DFT results

DFT (LDA) gives a neutral bromine monovacancy in Cs$_2$TeCl$_4$Br$_2$ [I4/mmm] (36-atom cell) a total magnetization of the cell of 1 Bohr magnetons and a largest on-site spin moment of 0.576 Bohr magnetons. SevenNet-0 (machine-learned potential) gives carbon incorporated on the nitrogen sublattice (site 2 of 7) in YSc$_5$AlN$_7$ [Cm] (1 in 14) a substitutional energy of 2.9 eV. DFT (LDA) gives the (10-10) surface of Pb2Sn4S3Se3 [P-3m1] (10.8 Å film) (remark: doubtful: it includes the strain energy of another functional's geometry) an E$_{surf}$ of 0.6 J/m². PET-MAD-S 1.6+D3(BJ) (machine-learned potential) predicts that FrTlCl$_3$ [Fm$\bar{3}$m] (remark: without LO-TO splitting) has a top zone-centre optical mode of 223 cm⁻¹. DFT-r2SCAN predicts that the (100) face of K$_3$VO$_4$ (tripotassium vanadate) [I$\bar{4}$2m] (5.6 Å film) has an E$_{surf}$ of 0.3 J/m². DFT-r2SCAN predicts that Nb substituting for Pd in B2 PdAl [Pm-3m] (1 in 16) has a D(E) averaged from about 0.4 eV below to about 0.4 eV above E$_F$ of 0.341 states/eV per atom. r2SCAN+SOC gives a (001)-oriented AuSnSb surface [P2$_1$3] (10.0 Å film) a work function φ of 4.5 eV. HISS predicts that a (010)-oriented Ca$_5$ZnO$_6$ surface [C2/m] (10.0 Å film) has an ionization energy of 4.7 eV. DFT-r2SCAN predicts that niobium incorporated on the molybdenum sublattice (next to 2 V and 6 W) in VW$_5$Mo$_6$ [Immm] (1 in 12) has a substitutional energy of -0.1 eV. DFT-r2SCAN predicts that a (100)-oriented UCu$_2$Ge$_2$ surface [I4/mmm] (7.9 Å film) has a D(E) averaged from about 0.2 eV below to about 0.2 eV above E$_F$ of 0.613 states/eV per atom, a spin polarisation near the Fermi level of 37.45 % and a largest on-site spin moment of 2.779 Bohr magnetons. DFT-PBEsol gives a neutral yttrium monovacancy in a sheet of YHSe$_2$ (32-atom cell) a total magnetization of the cell of 1 Bohr magnetons and a largest on-site spin moment of 0.138 Bohr magnetons. DFT-r2SCAN predicts that chlorine incorporated on the nitrogen sublattice (site 5 of 8) in Cr$_2$TiNbN$_4$ [P1] (1 in 16) has a D(E) averaged from about 0.4 eV below to about 0.4 eV above E$_F$ of 0.377 states/eV per atom, a total magnetization of the cell of 0.053 Bohr magnetons and a largest on-site spin moment of 2.623 Bohr magnetons. HISS+SOC predicts that a (100)-oriented BaMgAgGe$_2$ surface [I$\bar{4}$m2] (4.5 Å film) has a theoretical energy gap of 0.0 eV. Experiment gives Fe3Sn (P63/mmc) a = 5.458, c = 4.361 Å (Ni3Sn type (D0_19), X-ray diffraction). DFT-PBEsol predicts that Fe3Sn [P63/mmc] has a lattice constant a of 5.350 Å and a c lattice constant of 4.255 Å. DFT-PBEsol predicts that SrRhO$_6$At [P312] has a C33 of 95.86 GPa, a C44 of 41.22 GPa, a Hill-averaged Poisson ratio of 0.301, an isotropic aggregate V$_P$ of 4.927 km/s, an aggregate shear-wave velocity V$_S$ of 2.629 km/s and a Θ$_D$ (elastic) of 356.8 K. DFT-r2SCAN predicts that strontium incorporated on the yttrium sublattice (next to 1 Ni and 6 Pt) in Y$_3$Pt$_2$Ni [P2$_1$/m] (1 in 12) has a substitutional energy of 1.3 eV. mBEEF predicts that a (100)-oriented AuCu$_2$In$_4$ surface [C2/m] (3.6 Å film) has a work function φ of 4.1 eV. PBEsol+DMFT gives FeRhCo$_2$ [I$\bar{4}$m2] a largest long-lived d-shell local moment in the paramagnetic state of 2.154 Bohr magnetons and an instantaneous d-shell moment (maximum over sites) of 2.580 Bohr magnetons. DFT-HSE06 gives Mg$_2$NiAg [P4/mmm] a theoretical energy gap of 0.0 eV. SG4 predicts that a 2D sheet of Ta$_2$Mo$_3$S$_5$Se$_5$ [Cm] (2 layers) (remark: doubtful) has a work function φ of 5.4 eV. DFT-PBEsol predicts that the (010) face of AgMnO$_4$ (silver(I) permanganate) [P2$_1$/c] (12.5 Å film) has an E$_{surf}$ of 0.2 J/m². DFT-PBEsol predicts that Ti$_5$ZnGa$_2$ [C2/m] has a D(E) averaged from about 0.4 eV below to about 0.4 eV above E$_F$ of 0.952 states/eV per atom. DFT-r2SCAN gives a (110)-oriented Zr$_2$NbBi surface [P4/mmm] (15.5 Å film) an E$_{surf}$ of 1.3 J/m². r2SCAN+SOC predicts that a neutral calcium monovacancy (5-fold site) in Ca$_4$Pt$_3$ [R$\bar{3}$m] (28-atom cell) has a D(E) averaged from about 0.4 eV below to about 0.4 eV above E$_F$ of 0.334 states/eV per atom. DFT (LDA) predicts that rhodium incorporated on the iridium sublattice (4-fold site) in BaIr$_2$Sn$_2$ [Cmme] (1 in 12) (remark: doubtful: it includes the strain energy of another functional's geometry) has a substitutional energy of -0.4 eV. r2SCAN+D3(BJ) gives SnPtS$_2$Te$_2$ [Pm] an E$_f$ of -0.4 eV per atom. PET-OMAD-S (machine-learned potential) gives ZrNb$_3$Al$_2$C$_2$ [P3m1] an E$_f$ of -0.6 eV per atom. DFT-HSE06 gives a (10$\bar{1}$1)-oriented MoPd$_4$ surface [R$\bar{3}$m] (7.1 Å film) a work function φ of 4.8 eV. DFT-r2SCAN predicts that sulfur incorporated on the oxygen sublattice (site 4 of 4) in Ti$_3$VO$_8$ [P2/m] (1 in 32) has a total magnetization of the cell of 4 Bohr magnetons and a largest on-site spin moment of 0.879 Bohr magnetons. DFT-r2SCAN gives Sc$_5$Pd$_4$Si$_6$ [C2/m] a lattice constant a of 13.79 Å, a lattice parameter b of 9.465 Å and a c lattice constant of 3.984 Å. DFT-HSE06 gives a neutral sulfur monovacancy (site 2 of 4) in MgZn$_3$S$_2$Se$_2$ [P3m1] (64-atom cell, from the pure elements) an E$_f$ of 4.0 eV. DFT-HSE06 predicts that a neutral tin-on-tantalum antisite in TaSn$_2$ [I4/mcm] (24-atom cell, Sn-rich) (remark: doubtful: it includes the strain energy of another functional's geometry) has an E$_f$ of 0.7 eV.